| Crystal | System | Method | Remark | Result |
|---|---|---|---|---|
| gaseous BCl | name: boron monochloride | r²SCAN-D4//ωB97X-D3(BJ) | this method's mean absolute error is over its lab check's limit | IE_v 9.75 eV |
| gaseous Ru(CO)4(NH3) | name: amminetetracarbonylruthenium | B2GP-PLYP-D3(BJ)//ωB97X-D3(BJ) | not checked against measurements | IE_v 8.04 eV; IE_ad 7.09 eV; E(neutral) − E(anion) with both at the neutral equilibrium geometry 0.42 eV; electron affinity (adiabatic, anion in loosely held pieces) 1.25 eV; vertical electron detachment energy of the weakly bound anionic fragment complex 2.71 eV |
| gaseous Ni(CO)2(NCMe) | name: (acetonitrile)dicarbonylnickel | ωB97M-V//ωB97X-D3(BJ) | not checked against measurements; the double hybrid and the other functionals disagree | IE_v 6.72 eV; IE_ad 6.17 eV |
| gaseous CoCl2(NMe3) | name: dichloro(trimethylamine)cobalt | r²SCAN-D4//ωB97X-D3(BJ) | not checked against measurements | IE_v 8.45 eV; E(neutral) − E(anion) with both at the neutral equilibrium geometry 1.32 eV; EA_ad 1.43 eV; anion vertical detachment energy 1.83 eV |
| gaseous FeCpH | name: (cyclopentadienyl)hydridoiron | CCSD(T)//ωB97X-D3(BJ) | not checked against measurements | IE_v 8.04 eV; adiabatic ionization energy (rearranged cation) 7.94 eV; E(neutral) − E(anion) with both at the neutral equilibrium geometry 0.67 eV; EA_ad 0.71 eV; anion vertical detachment energy 0.72 eV |
| gaseous ReO2(NMe2) | name: (dimethylamido)dioxorhenium | CCSD(T)//ωB97X-D3(BJ) | not checked against measurements | IE_v 8.38 eV; IE_ad 8.34 eV; E(neutral) − E(anion) with both at the neutral equilibrium geometry 0.47 eV; EA_ad 1.26 eV; anion vertical detachment energy 2.39 eV |
| gaseous IrCl(PF3) | name: chloro(trifluorophosphine)iridium | ωB97M-V//ωB97X-D3(BJ) | not checked against measurements; not a one-electron transition, so may not be a spectrum's first strong band | IE_v 9.77 eV |
| gaseous GaMeBr2 | name: dibromo(methyl)gallium | r²SCAN-D4//ωB97X-D3(BJ) | this method's mean absolute error is over its lab check's limit | IE_v 9.98 eV |
| gaseous CClI2 | name: chlorodiiodomethyl radical | ωB97M-V//ωB97X-D3(BJ) | not checked against measurements | IE_v 7.76 eV; E(neutral) − E(anion) with both at the neutral equilibrium geometry 1.19 eV; EA_ad 2.27 eV; anion vertical detachment energy 3.13 eV |
| gaseous InCl(OiPr) | name: chloro(isopropoxo)indium | CCSD(T)//ωB97X-D3(BJ) | not checked against measurements | IE_v 8.33 eV; E(neutral) − E(anion) with both at the neutral equilibrium geometry 2.35 eV; EA_ad 3.06 eV; anion vertical detachment energy 3.53 eV |
| gaseous OsCp | name: (cyclopentadienyl)osmium | B2GP-PLYP-D3(BJ)//ωB97X-D3(BJ) | a structure keeps a stray imaginary mode | IE_v 6.05 eV |
| gaseous [LiBr]2 | name: lithium bromide dimer | r²SCAN-D4//ωB97X-D3(BJ) | not checked against measurements | IE_v 9.44 eV; IE_ad 8.70 eV; E(neutral) − E(anion) with both at the neutral equilibrium geometry 0.21 eV; adiabatic EA (anion rearranges during geometry optimization) 0.27 eV; VDE of the rearranged anion 1.48 eV |
| gaseous ScH3 | name: scandium trihydride | B2GP-PLYP-D3(BJ)//ωB97X-D3(BJ) | not checked against measurements | IE_v 10.01 eV; adiabatic ionization energy (rearranged cation) 7.29 eV; E(neutral) − E(anion) with both at the neutral equilibrium geometry 0.58 eV; EA_ad 0.81 eV; anion vertical detachment energy 1.01 eV |
| gaseous Ir(iPr-amd)(CO)2 | name: dicarbonyl(N,N'-diisopropylacetamidinato)iridium | r²SCAN-D4//ωB97X-D3(BJ) | not checked against measurements | IE_v 7.21 eV; IE_ad 7.01 eV; EA_ad 0.37 eV; anion vertical detachment energy 1.05 eV |
| gaseous Sc(MeCp) | name: (methylcyclopentadienyl)scandium | CCSD(T)//ωB97X-D3(BJ) | not checked against measurements | IE_v 5.50 eV; IE_ad 5.44 eV; E(neutral) − E(anion) with both at the neutral equilibrium geometry 0.76 eV; EA_ad 0.82 eV; anion vertical detachment energy 0.84 eV |
| gaseous Ge(OMe)4 | name: tetramethoxygermane | PBE0-D3(BJ)//ωB97X-D3(BJ) | not checked against measurements | IE_v 9.82 eV; IE_ad 9.32 eV; EA_ad 0.05 eV; anion vertical detachment energy 1.99 eV |
| gaseous SiBr | name: bromosilylidyne radical | PBE0-D3(BJ)//ωB97X-D3(BJ) | not checked against measurements | IE_v 7.51 eV; E(neutral) − E(anion) with both at the neutral equilibrium geometry 1.25 eV; EA_ad 1.41 eV; anion vertical detachment energy 1.57 eV |
| gaseous NEt2 | name: diethylaminyl radical | r²SCAN-D4//ωB97X-D3(BJ) | not checked against measurements | IE_v 9.02 eV; adiabatic ionization energy (rearranged cation) 5.26 eV; E(neutral) − E(anion) with both at the neutral equilibrium geometry 0.39 eV; anion vertical detachment energy 0.68 eV |
| gaseous Al(AsH3) | name: (arsine)aluminium | r²SCAN-D4//ωB97X-D3(BJ) | not checked against measurements | IE_v 5.75 eV; IE_ad 5.66 eV; E(neutral) − E(anion) with both at the neutral equilibrium geometry 0.55 eV; EA_ad 0.75 eV; anion vertical detachment energy 0.81 eV |
| gaseous GaMe3 | name: trimethylgallium (TMGa) | B2GP-PLYP-D3(BJ)//ωB97X-D3(BJ) | - | IE_v 9.54 eV |
| gaseous AlH(PH3) | name: hydrido(phosphine)aluminium | r²SCAN-D4//ωB97X-D3(BJ) | not checked against measurements | IE_v 7.18 eV; IE_ad 6.75 eV; E(neutral) − E(anion) with both at the neutral equilibrium geometry 0.43 eV; EA_ad 0.61 eV; anion vertical detachment energy 0.68 eV |
| gaseous CuCl(PH3) | name: chloro(phosphine)copper | B2GP-PLYP-D3(BJ)//ωB97X-D3(BJ) | not checked against measurements | IE_v 9.36 eV; EA_ad 0.03 eV; anion vertical detachment energy 0.61 eV |
| gaseous GeClI3 | name: chlorotriiodogermane | ωB97M-V//ωB97X-D3(BJ) | - | IE_v 9.71 eV |
| gaseous GaH(NH3) | name: amminehydridogallium | ωB97M-V//ωB97X-D3(BJ) | not checked against measurements | IE_v 7.34 eV; IE_ad 7.02 eV |
| gaseous Sn(SiH3)3 | name: tris(silyl)tin | r²SCAN-D4//ωB97X-D3(BJ) | not checked against measurements | IE_v 7.52 eV; IE_ad 6.90 eV; E(neutral) − E(anion) with both at the neutral equilibrium geometry 1.70 eV; EA_ad 2.56 eV; anion vertical detachment energy 3.26 eV |
| gaseous SiH3(CH2SiMe3) | name: (trimethylsilylmethyl)silane | CCSD(T)//ωB97X-D3(BJ) | not checked against measurements | IE_v 10.29 eV; IE_ad 9.33 eV |
| gaseous Sn(O)H | name: hydridooxotin | PBE0-D3(BJ)//ωB97X-D3(BJ) | not checked against measurements | IE_v 9.52 eV; adiabatic ionization energy (rearranged cation) 4.82 eV; E(neutral) − E(anion) with both at the neutral equilibrium geometry 2.05 eV; EA_ad 2.18 eV; anion vertical detachment energy 2.22 eV |
| gaseous Ti(OH)4 | name: tetrahydroxotitanium | ωB97M-V//ωB97X-D3(BJ) | not checked against measurements | IE_v 11.43 eV; IE_ad 10.37 eV; EA_ad 0.51 eV; anion vertical detachment energy 1.39 eV |
| gaseous BaCl | name: barium monochloride | CCSD(T)//ωB97X-D3(BJ) | not checked against measurements | IE_v 5.00 eV; IE_ad 5.00 eV; E(neutral) − E(anion) with both at the neutral equilibrium geometry 1.00 eV; EA_ad 1.07 eV; anion vertical detachment energy 1.06 eV |
| gaseous Si(vinyl)Cl | name: chloro(vinyl)silicon | CCSD(T)//ωB97X-D3(BJ) | not checked against measurements | IE_v 9.05 eV; IE_ad 8.59 eV; E(neutral) − E(anion) with both at the neutral equilibrium geometry 0.80 eV; EA_ad 1.10 eV; anion vertical detachment energy 1.25 eV |
| gaseous TaFCl2 | name: dichlorofluorotantalum | ωB97M-V//ωB97X-D3(BJ) | not checked against measurements; a ground state's spin is unsure; spin-contaminated | IE_v 7.99 eV; IE_ad 7.87 eV; E(neutral) − E(anion) with both at the neutral equilibrium geometry 0.95 eV; EA_ad 1.13 eV |
| gaseous GaMe(OiPr) | name: isopropoxo(methyl)gallium | CCSD(T)//ωB97X-D3(BJ) | not checked against measurements | IE_v 7.32 eV; IE_ad 6.35 eV; E(neutral) − E(anion) with both at the neutral equilibrium geometry 1.03 eV; EA_ad 1.57 eV; anion vertical detachment energy 1.86 eV |